DFT results

Cd2HgZn2S5 (R3m) was studied in PBEsol (remark: without LO-TO splitting), where its highest zone-center phonon frequency equals 330 cm⁻¹. Within r2SCAN, LiIn3P2Se2 (P-4m2) (remark: without LO-TO splitting) is found to have a highest zone-center phonon frequency of 357 cm⁻¹.